rev-vdW-DF2//r²SCAN+rVV10 run on amorphous SiO2 with a surface OH density of 4.1 nm⁻², reaction (O)2Al(OiPr)* + H2O → (O)2Al(OH)* + iPrOH (co-reactant's ligand exchange; following O-H* + AlMe2(OiPr) → O-AlMe(OiPr)* + CH4 and then O-H* + O-AlMe(OiPr)* → (O)2Al(OiPr)* + CH4; the grafted Al is bonded to two O, one OH and one Si of the surface), cell area 1.45 nm² (remark: not checked against measurements; includes a rearrangement of the surface; one patch of a glass that a learned potential made) finished: adsorption energy E_ads of the reactant (negative = exothermic) = -1.20 eV